Relaxed structures from a DFT study of interstitial O near the interface of amorphous La2O3 on amorphous SiO2

They can include metastable forms and reference structures, such as a clean host or a free molecule. Learned potentials proposed many of the starting structures, and made any amorphous part.

A periodic cell (La36O125Si35, charge +1, net moment 1 μB), relaxed in r2SCAN:
196
Lattice="11 0 0 0 11 0 0 0 26.0342" pbc="T T T"
O 4.583 5.753 0.022
La 4.899 10.45 0.029
Si 1.394 3.847 0.062
O 0.939 8.142 0.35
O 5.726 8.092 0.259
La 1.343 0.819 0.488
O 7.402 10.854 0.539
O 9.963 0.433 0.816
La 8.716 2.942 0.752
O 2.753 3.29 0.826
La 10.402 6.311 0.838
O 0.128 3.333 0.935
O 3.031 10.41 1.115
La 2.858 7.034 1.366
O 6.121 3.233 1.525
O 8.805 4.971 2.17
La 7.261 8.988 2.395
O 5.407 10.566 2.431
O 0.969 6.053 2.553
O 9.557 8.441 2.716
La 6.491 5.274 2.774
O 8.615 2.033 2.851
O 4.133 5.7 2.915
O 1.31 0.856 2.968
La 10.054 0.003 3.302
La 2.713 3.797 3.303
La 6.373 1.519 3.431
O 2.779 8.269 3.398
La 3.192 10.599 3.484
O 6.467 7.488 3.927
O 4.031 2.14 4.121
La 9.663 3.888 4.191
La 0.276 7.566 4.166
O 7.914 10.348 4.345
O 6.892 3.949 4.559
O 0.972 3.636 4.83
La 4.116 7.057 4.91
O 0.319 9.8 5.043
O 10.1 1.637 5.067
O 3.549 4.864 5.543
O 10.024 5.81 5.602
O 6.219 1.295 5.836
La 1.252 1.455 5.785
La 7.755 8.537 5.946
O 1.894 7.343 6.04
O 3.006 10.67 6.103
La 5.241 3.401 6.184
La 8.427 1.068 6.467
La 1.422 5.119 6.711
O 5.438 8.244 6.739
O 6.09 6.918 6.934
La 1.373 9.317 7.089
O 1.66 2.823 7.646
O 8.645 3.188 7.569
O 7.51 10.241 7.596
La 5.008 10.633 7.568
O 9.314 8.047 7.681
O 10.753 0.363 7.79
La 8.875 5.702 7.771
O 5.024 1.753 8.388
O 5.485 4.507 8.422
O 10.871 5.17 8.564
O 3.142 9.136 8.629
O 2.735 5.507 8.843
La 10.687 2.683 9.058
La 4.665 6.779 9.071
La 9.424 9.904 9.171
La 6.983 2.973 9.303
La 3.327 3.092 9.309
O 5.044 9.289 9.757
O 8.328 4.796 10.049
O 8.948 1.396 10.051
La 1.129 6.041 10.459
O 0.253 8.821 10.535
O 1.152 3.667 10.648
O 2.532 1.176 10.74
La 2.687 9.819 10.906
O 6.02 6.697 11.145
O 3.114 7.267 11.182
O 8.468 9.824 11.383
O 6.511 2.424 11.612
O 4.122 3.803 11.557
La 6.318 8.905 11.718
La 7.964 5.416 12.135
La 8.531 1.177 12.24
Si 5.355 3.189 12.443
O 4.713 10.527 12.442
La 1.983 2.561 12.466
O 10.594 6.301 12.641
La 10.264 8.802 12.676
La 4.189 6.13 12.834
O 0.013 1.451 13.016
O 1.865 5.056 13.143
O 1.554 9.732 13.116
O 8.844 3.412 13.202
O 5.959 4.475 13.205
O 8.121 7.676 13.331
O 4.58 2.079 13.397
Si 4.699 0.472 13.73
Si 0.519 5.648 13.816
O 5.637 7.776 13.901
O 9.494 10.7 14.023
Si 10.591 0.801 14.456
O 3.325 0.227 14.56
O 6.098 0.292 14.576
Si 7.095 7.773 14.6
Si 2.042 10.222 14.566
Si 9.426 3.518 14.7
O 10.701 4.544 14.692
O 0.933 6.865 14.878
O 0.848 0.114 15.251
O 9.917 2.067 15.271
O 3.488 6.356 15.421
O 2.49 8.908 15.417
O 7.354 9.137 15.447
O 7.397 6.562 15.64
O 8.23 4.075 15.661
Si 2.193 7.367 15.76
Si 6.686 10.524 15.899
O 5.614 4.759 16.172
Si 7.213 5.129 16.346
Si 4.205 5.41 16.6
O 7.781 0.421 16.684
O 5.425 10.259 16.88
O 3.085 4.296 16.952
O 2.05 7.302 17.374
O 0.951 2.882 17.743
O 7.588 5.167 17.936
O 4.456 6.402 17.853
Si 8.259 1.156 18.038
O 9.869 1.337 18.122
O 7.539 2.598 18.185
Si 2.362 3.529 18.182
Si 3.31 7.42 18.412
Si 5.165 9.877 18.424
O 3.89 8.904 18.506
O 3.398 2.378 18.636
Si 10.732 2.55 18.766
O 9.739 3.832 18.919
Si 8.117 3.952 18.874
O 6.509 9.158 19.026
O 4.819 0.221 19.259
O 7.836 0.346 19.362
O 1.955 4.538 19.394
Si 3.75 1.299 19.784
O 2.864 6.935 19.861
Si 7.582 9.902 20
O 0.351 2.172 20.227
O 9.027 9.197 20.243
O 2.409 0.526 20.256
O 7.581 4.082 20.396
Si 2.503 5.523 20.549
O 4.385 2.146 21.018
Si 1.086 0.995 21.079
O 3.834 4.805 21.112
O 0.327 8.201 21.216
O 0.023 10.794 21.17
Si 10.243 9.397 21.323
O 6.794 10.084 21.395
O 1.481 5.922 21.753
Si 4.383 3.509 21.882
Si 7.437 3.816 21.976
Si 1.332 7.474 22.262
O 2.859 8.084 22.268
O 5.866 3.838 22.397
O 1.632 1.507 22.521
O 8.018 2.363 22.451
O 8.137 5.007 22.799
O 9.546 9.385 22.773
Si 6.308 10.056 22.9
O 3.491 3.295 23.224
O 4.755 9.669 23.153
Si 3.871 8.338 23.481
O 6.409 0.525 23.572
Si 7.583 1.638 23.848
Si 2.455 2.129 23.775
O 4.908 7.156 23.834
O 0.815 7.748 23.77
O 7.174 8.989 23.753
Si 8.758 8.678 23.964
O 9.015 7.104 24.066
Si 8.323 5.641 24.27
O 8.835 0.851 24.54
O 1.35 2.896 24.71
O 3.376 1.26 24.787
O 0.962 10.307 24.782
O 7.012 2.692 24.9
O 3.039 8.628 24.861
O 6.89 5.921 25.017
Si 1.331 8.787 24.967
O 9.239 4.827 25.275
Si 5.551 6.808 25.312
O 9.179 9.301 25.396
La 4.897 3.479 25.678
O 1.436 5.421 25.873
Si 8.847 10.839 25.859

A periodic cell (La36O125Si35, charge +2), relaxed in r2SCAN:
196
Lattice="11 0 0 0 11 0 0 0 26.0342" pbc="T T T"
O 4.589 5.735 0.031
La 4.981 10.418 0.003
Si 1.408 3.845 0.062
O 5.737 8.066 0.277
O 0.957 8.157 0.335
La 1.394 0.799 0.445
O 7.459 10.801 0.577
La 8.775 2.93 0.734
O 10.014 0.418 0.801
O 2.779 3.287 0.81
La 10.412 6.352 0.845
O 0.162 3.309 0.958
O 3.099 10.38 1.077
La 2.879 7.089 1.343
O 6.079 3.211 1.533
O 8.832 4.938 2.175
O 5.458 10.543 2.443
La 7.313 8.951 2.464
O 1.009 6.066 2.561
O 9.613 8.361 2.631
La 6.494 5.268 2.739
O 1.328 0.78 2.934
O 8.634 1.979 2.855
O 4.166 5.772 2.918
La 2.746 3.93 3.225
La 10.109 10.962 3.261
La 6.412 1.543 3.369
O 2.758 8.294 3.411
La 3.247 10.567 3.418
O 6.501 7.439 4.027
O 3.884 2.184 4.237
La 9.715 3.876 4.156
La 0.274 7.539 4.187
O 7.994 10.226 4.401
O 6.839 3.875 4.47
O 1.036 3.717 4.767
O 10.244 1.628 5.006
La 4.121 7.145 4.956
O 0.317 9.773 5.077
La 1.445 1.556 5.579
O 3.596 4.971 5.587
O 10.064 5.776 5.599
O 6.271 1.227 5.775
La 5.185 3.333 6.103
O 1.872 7.392 6.135
La 7.581 8.433 6.065
O 3.054 10.66 6.052
La 8.554 0.945 6.367
La 1.467 5.129 6.733
O 5.434 8.137 6.842
La 1.381 9.438 7.041
La 5.088 10.694 7.373
O 1.754 2.771 7.586
O 8.896 2.979 7.593
O 7.494 10.29 7.646
O 6.516 4.803 7.662
La 8.939 5.564 7.775
O 10.73 0.204 7.867
O 9.049 7.911 7.851
O 5.068 1.846 8.294
O 5.342 4.623 8.527
O 10.946 5.093 8.599
O 3.387 9.225 8.771
O 2.768 5.501 8.883
La 10.781 2.511 9.033
La 4.576 6.923 9.041
La 7.122 2.867 9.221
La 9.345 9.828 9.226
La 3.327 3.024 9.333
O 4.596 9.464 9.603
O 8.95 1.373 10.105
O 8.322 4.699 10.062
La 1.106 5.967 10.48
O 0.207 8.871 10.621
O 2.447 1.183 10.733
O 1.163 3.642 10.671
La 2.494 9.864 11.02
O 5.988 6.814 11.077
O 3.1 7.328 11.153
O 8.374 9.828 11.448
O 6.475 2.442 11.543
O 4.069 3.817 11.556
La 6.276 8.914 11.819
La 7.948 5.404 12.099
La 8.508 1.208 12.282
Si 5.333 3.203 12.397
O 4.646 10.538 12.435
La 1.952 2.602 12.514
O 10.532 6.305 12.656
La 4.144 6.141 12.81
La 10.187 8.8 12.755
O 0.009 1.465 13.06
O 5.936 4.504 13.142
O 1.825 5.101 13.118
O 8.823 3.441 13.217
O 1.473 9.74 13.19
O 8.045 7.672 13.338
O 4.574 2.095 13.371
Si 4.659 0.491 13.724
Si 0.482 5.675 13.824
O 5.585 7.775 13.915
O 9.472 10.723 14.054
O 3.274 0.268 14.546
Si 10.569 0.822 14.499
O 6.057 0.286 14.561
Si 7.043 7.768 14.63
Si 2.002 10.248 14.624
Si 9.405 3.546 14.719
O 10.7 4.55 14.702
O 0.906 6.903 14.866
O 0.815 0.138 15.315
O 9.878 2.091 15.29
O 3.452 6.356 15.402
O 2.485 8.929 15.442
O 7.317 9.152 15.431
O 8.21 4.113 15.668
O 7.353 6.584 15.683
Si 2.173 7.382 15.762
Si 6.652 10.536 15.901
O 5.584 4.761 16.153
Si 7.176 5.137 16.37
Si 4.175 5.411 16.587
O 7.753 0.434 16.67
O 3.058 4.296 16.939
O 5.398 10.266 16.882
O 2.029 7.303 17.372
O 0.928 2.892 17.739
O 4.436 6.41 17.83
Si 8.24 1.158 18.033
O 7.541 5.16 17.959
O 9.848 1.343 18.106
O 7.513 2.595 18.187
Si 2.349 3.521 18.176
Si 3.293 7.423 18.407
Si 5.151 9.878 18.431
O 3.874 8.907 18.503
O 3.386 2.364 18.609
Si 10.71 2.554 18.761
O 9.711 3.832 18.918
Si 8.089 3.944 18.888
O 6.497 9.155 19.023
O 4.812 0.22 19.268
O 7.828 0.335 19.351
O 1.968 4.521 19.4
Si 3.738 1.303 19.776
O 2.853 6.931 19.852
Si 7.584 9.89 19.991
O 0.329 2.17 20.219
O 9.031 9.186 20.225
O 2.398 0.534 20.253
O 7.558 4.061 20.413
Si 2.513 5.517 20.545
O 4.373 2.163 21.002
Si 1.071 0.998 21.07
O 3.861 4.826 21.105
O 0.345 8.198 21.2
O 0.015 10.791 21.162
Si 10.249 9.385 21.304
O 6.811 10.073 21.397
O 1.489 5.91 21.749
Si 4.382 3.519 21.874
Si 7.431 3.792 21.993
Si 1.344 7.465 22.247
O 2.879 8.061 22.263
O 5.861 3.812 22.431
O 1.613 1.517 22.513
O 8.017 2.339 22.462
O 8.14 4.976 22.819
O 9.551 9.359 22.754
Si 6.326 10.037 22.9
O 3.469 3.317 23.205
O 4.775 9.645 23.159
Si 3.891 8.31 23.476
O 6.419 0.5 23.595
Si 2.447 2.141 23.755
O 4.933 7.134 23.84
O 0.823 7.74 23.755
O 7.191 8.978 23.767
Si 7.599 1.611 23.859
Si 8.778 8.657 23.955
O 9.022 7.081 24.068
Si 8.337 5.62 24.283
O 8.851 0.824 24.549
O 1.347 2.899 24.71
O 3.384 1.278 24.76
O 0.998 10.303 24.751
O 7.042 2.662 24.927
O 3.055 8.597 24.854
Si 1.351 8.78 24.941
O 6.905 5.892 25.042
O 9.261 4.818 25.292
Si 5.565 6.785 25.321
O 9.225 9.277 25.382
La 4.907 3.468 25.624
O 1.444 5.423 25.899
Si 8.889 10.806 25.862

A periodic cell (La36O125Si35, charge +1, net moment 1 μB), relaxed in r2SCAN:
196
Lattice="11 0 0 0 11 0 0 0 26.0342" pbc="T T T"
La 4.893 10.446 0.044
Si 1.389 3.842 0.055
O 4.616 5.736 0.052
O 0.928 8.138 0.348
O 5.74 8.087 0.259
La 1.338 0.822 0.49
O 7.401 10.837 0.525
La 8.707 2.927 0.733
O 9.961 0.421 0.807
O 2.744 3.285 0.822
La 10.39 6.298 0.816
O 0.12 3.335 0.926
O 3.028 10.434 1.132
La 2.83 7.003 1.359
O 6.123 3.202 1.501
O 8.789 4.983 2.131
La 7.257 8.98 2.373
O 5.411 10.544 2.432
O 0.923 6.058 2.546
La 6.474 5.266 2.713
O 9.55 8.497 2.739
O 8.62 2.035 2.82
O 4.096 5.662 2.907
O 1.306 0.89 2.964
La 10.046 0.018 3.296
La 2.715 3.733 3.311
La 6.376 1.507 3.448
O 2.73 8.274 3.372
La 3.18 10.625 3.495
O 6.498 7.423 3.878
O 4.054 2.067 4.005
La 9.648 3.912 4.164
La 0.262 7.586 4.163
O 7.889 10.386 4.346
O 6.957 3.97 4.522
O 0.968 3.645 4.847
La 4.069 7.047 4.859
O 0.373 9.831 5.035
O 10.053 1.658 5.053
O 3.561 4.822 5.589
O 10.01 5.805 5.615
La 1.183 1.472 5.822
O 6.203 1.355 5.887
La 7.642 8.578 5.901
O 1.874 7.341 6.044
La 5.372 3.54 6.224
O 5.241 8.778 6.197
O 2.963 10.828 6.214
La 8.426 1.07 6.49
La 1.406 5.113 6.719
O 5.638 7.504 6.855
La 1.416 9.347 7.084
O 8.693 3.163 7.601
O 7.433 10.28 7.62
La 5.003 10.781 7.596
O 1.502 2.821 7.713
O 9.099 8.012 7.716
O 10.686 0.274 7.774
La 8.808 5.688 7.768
O 6.183 4.944 8.124
O 5.029 2.071 8.347
O 10.889 5.243 8.593
O 3.191 9.104 8.635
O 2.844 5.4 8.883
La 10.571 2.774 9.14
La 4.696 6.805 9.116
La 9.364 9.87 9.145
La 7.007 3.067 9.326
La 3.153 2.989 9.362
O 5.076 9.281 9.765
O 8.867 1.378 10.044
O 8.536 4.66 10.172
La 1.135 6.047 10.454
O 0.282 8.753 10.54
O 1.121 3.67 10.727
O 2.521 1.146 10.782
La 2.692 9.765 10.922
O 6.079 6.658 11.148
O 3.16 7.266 11.191
O 8.476 9.8 11.398
O 4.142 3.788 11.527
O 6.504 2.387 11.608
La 6.338 8.88 11.733
La 8.511 1.152 12.237
La 8.022 5.388 12.186
Si 5.356 3.163 12.431
O 4.719 10.498 12.45
La 1.972 2.554 12.535
O 10.637 6.28 12.654
La 10.275 8.784 12.673
La 4.217 6.098 12.85
O 0.017 1.43 13.032
O 1.56 9.7 13.124
O 8.842 3.367 13.235
O 5.967 4.442 13.203
O 1.908 5.033 13.195
O 4.567 2.062 13.387
O 8.151 7.659 13.355
Si 4.697 0.456 13.729
Si 0.548 5.627 13.839
O 5.66 7.745 13.905
O 9.489 10.68 14.029
Si 10.587 0.774 14.468
O 3.319 0.216 14.555
O 6.096 0.287 14.578
Si 7.114 7.759 14.614
Si 2.044 10.199 14.572
Si 9.439 3.487 14.724
O 10.718 4.51 14.691
O 0.944 6.841 14.906
O 0.846 0.082 15.258
O 9.932 2.041 15.298
O 3.508 6.347 15.433
O 2.504 8.891 15.425
O 7.353 9.13 15.451
O 8.25 4.067 15.68
O 7.415 6.551 15.657
Si 2.209 7.351 15.774
Si 6.685 10.517 15.902
O 5.628 4.748 16.179
Si 7.226 5.118 16.361
Si 4.219 5.396 16.612
O 7.782 0.41 16.688
O 5.421 10.251 16.876
O 3.095 4.283 16.955
O 2.064 7.287 17.387
O 0.953 2.875 17.743
O 7.596 5.158 17.95
O 4.468 6.385 17.868
Si 8.263 1.144 18.043
O 9.873 1.324 18.127
O 7.545 2.588 18.182
Si 2.365 3.521 18.186
Si 3.323 7.405 18.425
Si 5.17 9.868 18.422
O 3.9 8.891 18.511
O 3.397 2.369 18.642
Si 10.737 2.538 18.769
O 9.742 3.817 18.928
Si 8.121 3.938 18.881
O 6.519 9.15 19.014
O 4.824 0.213 19.256
O 7.839 0.337 19.368
O 1.955 4.535 19.391
Si 3.753 1.286 19.786
O 2.874 6.926 19.874
Si 7.585 9.888 19.998
O 0.362 2.161 20.226
O 9.031 9.183 20.239
O 2.415 0.509 20.257
O 7.572 4.063 20.395
Si 2.505 5.512 20.554
O 4.39 2.131 21.02
Si 1.091 0.98 21.078
O 3.835 4.788 21.108
O 0.33 8.188 21.215
O 0.026 10.781 21.159
Si 10.247 9.384 21.319
O 6.788 10.059 21.389
O 1.483 5.91 21.757
Si 4.383 3.495 21.883
Si 7.433 3.801 21.976
Si 1.333 7.463 22.267
O 2.861 8.069 22.277
O 8.018 2.348 22.443
O 5.864 3.825 22.402
O 1.632 1.49 22.52
O 8.134 4.999 22.785
O 9.549 9.38 22.768
Si 6.309 10.033 22.897
O 3.485 3.284 23.22
O 4.758 9.647 23.158
Si 3.869 8.322 23.494
O 6.413 0.503 23.562
O 7.178 8.962 23.741
Si 7.582 1.619 23.838
Si 2.451 2.118 23.774
O 0.813 7.742 23.772
O 4.897 7.133 23.851
Si 8.764 8.663 23.955
O 9.031 7.09 24.05
Si 8.332 5.631 24.256
O 8.836 0.836 24.532
O 1.345 2.89 24.704
O 3.375 1.254 24.786
O 0.964 10.305 24.779
O 7.005 2.675 24.884
O 3.036 8.621 24.871
O 6.907 5.923 25.012
Si 1.327 8.785 24.968
O 9.249 4.806 25.248
Si 5.562 6.797 25.321
O 9.18 9.285 25.389
La 4.89 3.455 25.673
O 1.438 5.416 25.863
Si 8.848 10.825 25.85

A periodic cell (La36O125Si35, charge +2), relaxed in r2SCAN:
196
Lattice="11 0 0 0 11 0 0 0 26.0342" pbc="T T T"
Si 1.432 3.822 0.058
O 4.644 5.759 0.107
O 0.921 8.12 0.339
O 5.759 8.111 0.265
La 1.354 0.791 0.474
O 7.412 10.86 0.513
La 8.714 2.921 0.725
O 9.967 0.44 0.806
O 2.772 3.24 0.83
La 10.457 6.216 0.764
O 0.135 3.393 0.934
O 3.051 10.39 1.112
La 2.857 7.078 1.361
O 6.123 3.241 1.507
O 8.818 4.997 2.12
La 7.265 9.042 2.375
O 5.431 10.608 2.425
O 0.972 6.08 2.544
La 6.495 5.328 2.67
O 8.622 2.056 2.836
O 9.548 8.577 2.847
O 4.129 5.732 2.928
O 1.31 0.846 2.958
La 10.053 0.035 3.295
La 2.754 3.826 3.284
La 6.375 1.581 3.433
O 2.727 8.312 3.402
La 3.222 10.639 3.453
O 6.505 7.483 3.875
O 4.013 2.115 4.073
La 9.671 3.951 4.146
La 0.282 7.603 4.161
O 7.891 10.441 4.386
O 6.944 4.02 4.493
O 1.007 3.713 4.812
La 4.103 7.104 4.881
O 10.131 1.705 5.04
O 0.338 9.837 5.122
O 3.585 4.902 5.613
O 10.021 5.835 5.618
La 1.282 1.539 5.719
O 6.229 1.399 5.887
La 7.712 8.572 5.882
O 1.886 7.401 6.109
La 5.389 3.605 6.212
O 2.992 10.805 6.187
O 5.328 8.717 6.31
La 8.491 1.072 6.442
La 1.425 5.141 6.724
O 5.747 7.41 6.877
La 1.403 9.413 7.069
La 5.082 10.895 7.421
O 8.717 3.155 7.603
O 7.47 10.322 7.617
O 1.55 2.816 7.663
O 9.117 8.021 7.743
O 10.696 0.302 7.818
La 8.836 5.695 7.791
O 6.165 4.93 8.148
O 5.039 2.088 8.333
O 10.908 5.223 8.6
O 3.521 9.089 8.748
O 2.856 5.354 8.896
La 10.607 2.702 9.09
La 4.728 6.68 9.088
La 9.359 9.888 9.161
La 7.042 3.037 9.321
La 3.155 2.941 9.366
O 4.731 9.329 9.577
O 8.887 1.38 10.073
O 8.495 4.695 10.166
La 1.136 5.981 10.484
O 0.285 8.823 10.562
O 1.113 3.634 10.718
O 2.474 1.116 10.794
La 2.578 9.767 10.994
O 6.066 6.69 11.129
O 3.139 7.259 11.198
O 8.406 9.789 11.4
O 4.117 3.783 11.521
O 6.494 2.391 11.598
La 6.311 8.85 11.765
La 8.012 5.377 12.195
La 8.499 1.155 12.26
Si 5.338 3.161 12.418
O 4.708 10.491 12.417
La 1.948 2.551 12.551
O 10.591 6.281 12.668
La 10.227 8.778 12.695
La 4.177 6.091 12.863
O 0.013 1.409 13.049
O 8.838 3.363 13.234
O 5.943 4.447 13.185
O 1.867 5.042 13.162
O 1.513 9.671 13.159
O 8.088 7.681 13.335
O 4.554 2.05 13.369
Si 4.683 0.443 13.708
Si 0.518 5.628 13.845
O 5.622 7.762 13.898
O 9.48 10.664 14.04
O 3.298 0.199 14.521
Si 10.576 0.76 14.487
O 6.079 0.261 14.558
Si 7.074 7.759 14.621
Si 2.024 10.184 14.598
Si 9.426 3.479 14.731
O 10.71 4.497 14.694
O 0.928 6.838 14.906
O 0.833 0.074 15.283
O 9.911 2.029 15.3
O 3.486 6.328 15.429
O 2.5 8.879 15.439
O 7.323 9.119 15.465
O 7.387 6.531 15.627
O 8.232 4.058 15.673
Si 2.194 7.338 15.785
Si 6.658 10.515 15.906
O 5.608 4.732 16.169
Si 7.204 5.104 16.357
Si 4.199 5.375 16.613
O 7.754 0.412 16.686
O 3.077 4.262 16.95
O 5.388 10.258 16.872
O 2.05 7.268 17.393
O 0.936 2.86 17.743
O 7.579 5.153 17.941
O 4.455 6.367 17.863
Si 8.241 1.139 18.047
O 9.851 1.319 18.123
O 7.523 2.583 18.189
Si 2.35 3.501 18.187
Si 3.314 7.39 18.429
Si 5.156 9.859 18.42
O 3.891 8.875 18.506
O 3.386 2.353 18.643
Si 10.719 2.529 18.769
O 9.725 3.81 18.926
Si 8.105 3.935 18.881
O 6.515 9.141 18.989
O 4.813 0.196 19.265
O 7.823 0.325 19.371
O 1.946 4.521 19.389
Si 3.741 1.272 19.789
O 2.869 6.91 19.877
Si 7.58 9.867 19.986
O 0.346 2.151 20.226
O 9.03 9.17 20.229
O 2.401 0.498 20.258
O 7.554 4.072 20.394
Si 2.496 5.494 20.552
O 4.379 2.115 21.025
Si 1.077 0.972 21.076
O 3.825 4.771 21.111
O 0.341 8.185 21.206
O 0.01 10.775 21.166
Si 10.245 9.37 21.31
O 6.778 10.01 21.379
O 1.475 5.896 21.756
Si 4.376 3.481 21.884
Si 7.421 3.813 21.974
Si 1.337 7.451 22.256
O 2.87 8.048 22.282
O 8.02 2.369 22.449
O 5.854 3.815 22.411
O 1.624 1.482 22.52
O 8.106 5.025 22.78
O 9.549 9.347 22.762
Si 6.32 10.006 22.892
O 3.484 3.27 23.229
O 4.769 9.63 23.182
O 6.437 0.483 23.545
Si 3.874 8.302 23.5
O 7.186 8.941 23.748
Si 7.587 1.617 23.829
Si 2.455 2.095 23.769
O 0.812 7.726 23.763
O 4.903 7.116 23.873
Si 8.773 8.651 23.965
O 9.044 7.079 24.104
Si 8.328 5.623 24.259
O 8.854 0.853 24.524
O 1.357 2.856 24.723
O 3.381 1.222 24.774
O 0.963 10.288 24.778
O 6.991 2.648 24.895
O 3.032 8.602 24.873
O 6.912 5.91 25.041
Si 1.324 8.766 24.957
O 9.247 4.763 25.222
Si 5.579 6.808 25.343
O 9.19 9.3 25.389
La 4.904 3.49 25.648
Si 8.861 10.839 25.837
O 1.525 5.395 25.854
La 4.912 10.469 26.028

A periodic cell (La36O125Si35), relaxed in r2SCAN:
196
Lattice="11 0 0 0 11 0 0 0 26.0342" pbc="T T T"
Si 1.342 3.878 0.057
La 4.878 10.443 0.054
O 5.721 8.084 0.243
O 0.924 8.181 0.339
La 1.319 0.853 0.473
O 7.388 10.837 0.529
La 8.692 2.962 0.748
O 9.953 0.417 0.799
O 2.716 3.343 0.812
O 0.101 3.28 0.909
La 10.303 6.427 0.889
O 2.999 10.445 1.09
La 2.783 6.977 1.358
O 6.113 3.233 1.511
O 8.758 4.981 2.154
La 7.242 8.97 2.391
O 5.386 10.54 2.415
O 0.862 6.062 2.571
O 9.532 8.329 2.609
O 8.602 2.038 2.819
La 6.462 5.274 2.772
O 1.288 0.927 2.931
O 4.077 5.657 2.888
La 10.042 0.028 3.28
La 2.704 3.723 3.316
La 6.357 1.495 3.448
O 2.683 8.247 3.363
La 3.136 10.608 3.481
O 6.42 7.465 3.913
O 4.07 2.092 3.978
La 9.654 3.904 4.173
La 0.234 7.571 4.205
O 7.886 10.33 4.306
O 6.969 3.997 4.558
O 0.975 3.616 4.879
La 4.019 7.042 4.872
O 0.329 9.836 4.94
O 10.057 1.646 5.031
O 3.559 4.807 5.567
O 10.014 5.768 5.623
La 1.169 1.468 5.834
O 6.214 1.374 5.853
La 7.523 8.584 5.974
O 2.991 10.757 5.966
O 1.865 7.327 6.095
La 5.366 3.523 6.238
La 8.435 1.044 6.492
O 5.119 8.582 6.477
La 1.431 5.087 6.763
O 5.657 7.253 6.873
La 1.374 9.412 7.067
O 8.717 3.122 7.594
O 7.394 10.284 7.624
La 4.878 10.756 7.621
O 10.592 0.189 7.698
O 8.995 7.964 7.696
O 1.466 2.773 7.756
La 8.798 5.633 7.754
O 6.27 4.871 8.144
O 5 2.055 8.346
O 10.894 5.235 8.605
O 2.813 10.126 8.662
O 2.874 5.34 8.874
La 9.336 9.811 9.134
La 10.537 2.821 9.214
La 4.831 6.664 9.173
La 7.016 2.97 9.328
La 3.119 2.91 9.431
O 5.174 9.028 9.77
O 8.857 1.342 10.052
O 8.594 4.537 10.175
La 1.158 6.063 10.46
O 0.178 8.554 10.495
O 1.123 3.659 10.78
La 2.87 9.811 10.864
O 2.628 1.211 11.007
O 3.193 7.234 11.149
O 6.148 6.527 11.174
O 8.52 9.793 11.4
O 6.53 2.418 11.631
O 4.173 3.819 11.551
La 6.38 8.838 11.658
La 8.052 5.332 12.178
La 8.506 1.106 12.252
O 4.875 10.558 12.39
Si 5.378 3.186 12.459
La 1.976 2.581 12.639
La 10.306 8.74 12.639
O 10.66 6.241 12.669
La 4.247 6.101 12.845
O 10.989 1.42 13.011
O 1.581 9.668 13.073
O 1.954 5.054 13.238
O 8.844 3.329 13.265
O 5.99 4.445 13.259
O 4.603 2.082 13.421
O 8.191 7.612 13.36
Si 4.763 0.469 13.694
Si 0.572 5.612 13.858
O 5.681 7.735 13.899
O 9.512 10.645 14.049
O 3.378 0.16 14.483
Si 10.605 0.753 14.451
Si 2.077 10.177 14.508
O 6.139 0.308 14.586
Si 7.138 7.746 14.595
Si 9.465 3.458 14.739
O 10.761 4.463 14.691
O 0.941 6.821 14.942
O 0.908 0.097 15.204
O 9.963 2.013 15.314
O 3.528 6.35 15.442
O 2.514 8.881 15.396
O 7.369 9.12 15.439
O 8.294 4.068 15.705
O 7.426 6.553 15.666
Si 2.223 7.349 15.771
Si 6.715 10.511 15.892
O 5.651 4.742 16.201
Si 7.252 5.119 16.363
Si 4.243 5.402 16.614
O 7.809 0.395 16.697
O 5.445 10.255 16.87
O 3.115 4.29 16.959
O 2.084 7.304 17.386
O 0.97 2.879 17.738
O 4.485 6.39 17.874
Si 8.282 1.15 18.039
O 7.616 5.168 17.956
O 9.892 1.324 18.133
O 7.568 2.596 18.172
Si 2.377 3.533 18.186
Si 3.341 7.416 18.421
Si 5.187 9.882 18.414
O 3.92 8.902 18.509
O 3.405 2.382 18.652
Si 10.756 2.542 18.765
O 9.765 3.823 18.923
Si 8.143 3.944 18.879
O 6.533 9.167 19.016
O 4.834 0.226 19.247
O 7.847 0.362 19.373
O 1.955 4.553 19.383
Si 3.766 1.296 19.791
O 2.884 6.94 19.869
Si 7.593 9.913 20
O 0.381 2.169 20.223
O 9.038 9.207 20.233
O 2.43 0.516 20.265
O 7.602 4.065 20.395
Si 2.51 5.527 20.547
O 4.405 2.14 21.022
Si 1.105 0.992 21.084
O 3.842 4.797 21.089
O 0.317 8.194 21.209
O 0.041 10.792 21.166
Si 10.247 9.402 21.32
O 6.795 10.092 21.387
O 1.487 5.925 21.749
Si 4.394 3.512 21.877
Si 7.448 3.807 21.976
Si 1.325 7.477 22.261
O 2.845 8.098 22.254
O 8.017 2.35 22.443
O 5.875 3.849 22.381
O 1.639 1.521 22.518
O 8.157 4.991 22.795
O 9.535 9.402 22.76
Si 6.292 10.071 22.889
O 4.738 9.683 23.115
O 3.491 3.317 23.208
Si 3.858 8.357 23.467
O 6.384 0.54 23.555
O 7.159 9.007 23.74
Si 7.568 1.637 23.844
Si 2.447 2.165 23.775
O 4.894 7.174 23.811
O 0.807 7.758 23.763
Si 8.742 8.687 23.945
O 8.99 7.112 24.017
Si 8.314 5.65 24.264
O 8.813 0.836 24.528
O 1.337 2.949 24.681
O 0.952 10.329 24.742
O 3.364 1.302 24.789
O 3.029 8.649 24.845
O 6.999 2.702 24.882
O 6.866 5.926 24.981
Si 1.321 8.814 24.956
O 9.225 4.866 25.29
Si 5.528 6.809 25.291
O 9.168 9.292 25.381
La 4.872 3.472 25.699
O 1.348 5.454 25.895
Si 8.831 10.83 25.852
O 4.549 5.755 26.017
